[SevenNet-l3i5 (machine-learned potential)] Nb4InC2Se (P-6m2): lowest zone-centre optic mode frequency (negative when imaginary) = 53.40 cm⁻¹
[r2SCAN] BeO (Pm-3n), pressurized to 5 GPa: lowest zone-centre optic mode frequency (negative when imaginary) = 330.9 cm⁻¹, average lattice thermal conductivity at room temperature = 67.85 W m-1 K-1, orientation-averaged phonon thermal conductivity at room temperature for isotopically pure material = 68.00 W m-1 K-1 [experiment: BeO (wurtzite, P63mc) at ambient pressure: thermal conductivity = 260 W/(m K)]